Q: What does r²SCAN give for the complex formed by gallium-site cadmium and a beryllium interstitial in gallium mononitride (charge +1, C1 but nearly Cs symmetry, local vibrational mode: the highest of 7, mainly a stretch of N-Be)?
A: The harmonic wavenumber is 957 cm-1 and the harmonic vibrational frequency with one ¹⁴N atom 1.60 Å from the defect's Be replaced by ¹⁵N is 950 cm-1.

Q: What does harmonic transition-state theory on optB88-vdW//rev-vdW-DF2 give for the reaction AlH2(N(CH3)3)* → AlH(N(CH3)3)* + H* on Al-terminated D023-ZrAl3(110) (remark: the same calculation in rev-vdW-DF2 missed its lab check on barriers)?
A: The log10(k_f/s⁻¹) at 200 °C is 9.9, the log10(k_f/s⁻¹) at 300 °C is 10.5, the log10(k_f/s⁻¹) at 400 °C is 11.0 and the 300 °C reverse rate constant per site at unit coverages, log10(k/s⁻¹) is 11.6.

Task: estimate the optB88-vdW//rev-vdW-DF2 result for the OCCH2CO* fragmentation step giving CH2CO* + CO* on an Ir(100) slab (remark: the same calculation in rev-vdW-DF2 missed its lab check).
Answer: activation barrier relative to the adsorbed reactant 0.50 eV

Task: estimate the HSE06 result for a single silicon vacancy near the boundary between SiO2 and (001) Si0.75Ge0.25 epitaxially strained to Si (2.2 Å into the Si0.75Ge0.25 from interface 1, at a site bonded to 1 Ge + 3 Si) (remark: one site in one model; includes a wider rearrangement of the stack; the carrier is trapped on other atoms nearby; its rebonding leaves an atom further out short of a bond; not converged with the cell's size; this method missed its lab check).
Answer: ε(0/-1) − E_VBM, Si0.75Ge0.25 0.79 eV, energy from the 0/-1 defect transition level up to the Si0.75Ge0.25 CBM 0.13 eV, E_t − E_v (0/-1), a-SiO2 4.53 eV and E_c − E(0/-1), amorphous SiO2 2.94 eV

Q: What does harmonic transition-state theory on optB88-vdW//rev-vdW-DF2 give for the reaction ScCp2Cl* → ScCpCl* + (Cp)* on Al/Sc-terminated Al3Sc(111) precovered with 3.4 CH3CH(CH2)CH3 per nm² (2.03 nm² cell) (remark: the same calculation in rev-vdW-DF2 missed its lab check on clean surfaces' barriers; DFT didn't follow the whole path; may be too fast, as any rise to the separated fragments isn't counted)?
A: The log10(k_f/s⁻¹) at 200 °C is -16.7, the log10(k_f/s⁻¹) at 300 °C is -11.8, the log10(k_f/s⁻¹) at 400 °C is -8.4 and the log10 of the reactive sticking coefficient at 300 °C, neglecting site blocking by the layer is -22.9.

Task: estimate the r²SCAN result for a near-interface V_In at the cation-terminated In0.5Ga0.5As(001)/Al2O3 interface (6.4 Å into the In0.5Ga0.5As from interface 2, the lower cation-terminated (001) face of In0.5Ga0.5As against Al2O3, at a site bonded to 4 As) (remark: one site in one model; a metastable level in HSE06; the defect moves or rebonds away from this site; the same calculation in HSE06 missed its lab check).
Answer: ε(0/-1) − E_VBM, In0.5Ga0.5As 0.01 eV

Task: estimate the HISS result for P on Si's site next to a vacancy of Si in 4H-SiC (P63mc) (on the hexagonal site of Si and the quasi-cubic site of Si, net spin 3 μB at charge 0 and 2 μB at charge -1, in a metastable form at charge -1) (remark: the spin is unsure; such barriers missed their lab check, and real ones can be far lower).
Answer: Marcus hole-capture barrier, q = -1 2.23 eV

Task: estimate the r²SCAN result for the 21 Ga atoms in amorphous InGaZnO_x (In/Ga/Zn molar ratio 1/3/6) (defect-free, quenched sample 8) (remark: not checked against measurements; a learned potential made the glass).
Answer: rms deviation of per-atom initial-state Ga 1s shifts from their mean 0.28 eV, lowest initial-state Ga 1s core-level shift (CLS) with respect to the mean binding energy -0.53 eV and highest Ga 1s binding energy shift from the atoms' average in the initial-state approximation 0.66 eV